Computed values

Task: estimate the r2SCAN result for HgAu2F8 (P4/mcc).
Answer: average Bader volume per Hg atom 16.6 Å3, average Bader volume per Au atom 17.5 Å3 and average Bader volume per F atom 14.2 Å3